c-zirconium(IV) nitride [I-43d, No. 220] by HSE06 → formation energy -1.63 eV per atom
PbNi(BO3)2 [R-3, No. 148], (10-14) slab by HSE06, as a correction to r2SCAN+U+rVV10 → ionisation energy by HSE06 8.27 eV, electron affinity by HSE06 at the most stable face 5.33 eV
Ca2Cu [Pnma] by optB88-vdW → volume 29.4 Å³ per atom
InTi8Nb8Sb7O48 [P1, No. 1], (10-1) slab by r2SCAN → surface energy 0.91 J/m²